DFT results

With WC, we obtain for Ag₃Pt [#139] an electronic DOS in a window of about ±0.2 eV centered on the Fermi energy of 0.293 states/eV per atom and a ⟨vF⟩ of 9.307 10⁵ m/s.